Calculated properties

At the r2SCAN-D4//ωB97X-D3(BJ) level, the gas-phase dissociative ionization e⁻ + MeNH2 → CH2NH2⁺ + H + 2 e⁻ (parent molecule: methylamine) shows a minimum energy thermochemically required for the reaction at 0 K of 10.16 eV.

At the harmonic transition-state theory on RPBE//rev-vdW-DF2 level, CH3F(ads) → CH3(ads) + F(ads) on ε-TaN(10-11) (N termination) (remark: a structure isn't fully relaxed) shows a log10(kf/s⁻¹) at 200 °C of 10.7, a log10(kf/s⁻¹) at 300 °C of 11.2, a log10(kf/s⁻¹) at 400 °C of 11.5, a log10 kb (s⁻¹ per site, unit coverages) at 300 °C of -16.1 and a log₁₀ of the surface reaction probability per collision from the gas phase at 300 °C of -2.0.

At the DD-RSH-CAM level, the point defect Zn_i in h-BN [No. 194] (remark: a lower state may be missing; this method missed its lab check on levels) shows an emission FWHM at 300 K for electron capture in charge state +2 of 0.72 eV.

At the RPBE//rev-vdW-DF2 level, the reaction Ti(C6H6)2* → Ti(cyclo[CCHCHCHCHCH])(C6H6)* + H* on Si-terminated C54-TiSi2(111) (remark: the reactant is unbound in this method, so this means little) shows a forward activation barrier from the adsorbed reactant of 0.75 eV.

At the hybrid DFT (HSE06) level, the H_i-Fe_i complex in diamond cubic Si [No. 227] (net spin 2 μB at charge +1 and 3 μB at charge 0, in a metastable form at charge +1) (remark: such energies were too low in their lab check) shows a vertical luminescence energy for conduction-band electron capture, initial defect charge +1 of 0.85 eV, a vertical optical transition energy for electron ionization at q = 0 of 1.04 eV, a vertical optical emission energy, defect to valence band, charge 0 before capture of 0.10 eV and a Franck-Condon photoionization energy for hole release from charge +1 of 0.30 eV.

According to DD-r2SCAN + one-dimensional multiphonon theory with HSE06 coupling, Al on Si's site in Si2N2O [Cmc21] (net spin 2 μB at charge +1 and 1 μB at charge 0) (remark: from an extrapolated curve; near or past the s-wave limit, so it only shows fast capture; such values missed their lab check badly, and real capture can be far faster) has a hole trapping cross-section at 300 K, direct multiphonon mechanism, trap charge 0 before capture of 6.2e-14 cm².

According to transition-state theory on PBE0-D3(BJ), the gas-phase reaction BH2(vinyl) → BH + C2H4 (remark: not checked against measurements; the saddle lies below the separated products) has a log10 of the HPL rate constant k∞ in s⁻¹ at 200 °C of -27.2, a log10 of the HPL rate constant k∞ in s⁻¹ at 300 °C of -19.6 and a log10 of the HPL rate constant k∞ in s⁻¹ at 400 °C of -14.2.

According to r2SCAN+rVV10, polar Pca2₁ orthorhombic HfO2 ((101) film at 0% biaxial strain) has a volume per cation site of 33.10 Å3, a mean anion polar displacement (fluorite reference) of 0.286 angstrom and a mean in-plane stress (tensile positive) of 0.0 GPa.

According to DFT (r2SCAN), an In atom (bonded to 6 O; 2.73 Å from the defect) at interstitial H (charge -1; as a hydroxyl; nearest metals In at 2.6 Å, In at 2.7 Å, Ga at 2.8 Å, In at 2.8 Å and In at 3.0 Å) in amorphous InGaZnO4 (cooled at 270 K/ps) (remark: not checked against measurements; a learned potential made the glass; metals trap two of the electrons, and in HSE06 such forms are almost never as stable as charge +1; includes a lasting rearrangement of the glass; without the cell's charged background, about 0.2 eV higher per unit of positive charge; with the core hole its sign may differ) has an initial-state indium 1s core-electron binding energy minus its mean value in the film without defects of 0.46 eV and an initial-state chemical shift of the In 1s XPS binding energy from the same atom's defect-free value of 0.50 eV.

At the DFT (r2SCAN) level, polar orthorhombic (Pca21) ZrO2 with Al on 3.12% of the cation sites and F on 1.56% of the anion sites (stress-free, one quasi-random Zr31AlO63F cell, uniform polarization reversal with the polar and spacer layers swapping roles) (remark: not checked against measurements; another path to the same state is lower) shows a ferroelectric switching barrier of 67.2 meV per formula unit.

According to ωB97M-V//ωB97X-D3(BJ), the gas-phase dissociation HfCp2H2⁺ (rearranged) → HfCpH2⁺ + Cp (remark: not checked against measurements) has a reaction energy for dissociation at 0 K of 4.36 eV.

According to r2SCAN-D4/SMD//B3LYP-D4 with no outer waters, the aqueous equilibrium [SbF3(OH)]⁻ + HF ⇌ [SbF4(H2O)]⁻ (remark: not checked against measurements, and ωB97M-V/SMD's mean absolute error on binding constants is 8.1 log units) has a log K at 25 °C of 3.9.

At the hybrid DFT (HSE06) level, the point defect As_O in monoclinic ZrO2 [No. 14] (charge 0, spin 1/2, on the O site with 3 Zr at a mean 2.09 Å, about C1 symmetry, nucleus: O with 4 Zr at 2.10 to 2.35 Å, 2.88 Å from the atom with the most spin) (remark: this charge is never the stable one) shows a local p-channel spin population (PAW-sphere projection) of 0.010 electrons.

According to optB88-vdW//rev-vdW-DF2, SiOC(CH3)(CHC(CH3)(O)) on the (0001) surface of cobalt (remark: the same calculation in rev-vdW-DF2 missed its lab check; some starts fell apart, so it may be short-lived) has an E_form using CH4, H2O, SiH4 and H2 gases as references of 3.31 eV.

According to CCSD(T) with measured sublimation enthalpies and rev-vdW-DF2's formation energy of the solid, the reaction Ru(EtCp)2(g) + SiH3CH3(g) → RuSi(s) + 2 cyclo[C(CHCH3)CHCHCHCH](g) + 1/7 cyclo[C(CCH2)CHCHCHCH](g) + 25/7 H2(g) has a 298 K reaction enthalpy of 2.42 eV.

According to ωB97M-V//ωB97X-D3(BJ), the gas-phase dissociation NbI4⁻ → NbI3⁻ + I (remark: not checked against measurements; unsure, as CCSD(T) disagrees) has a reaction energy for dissociation at 0 K of 3.10 eV.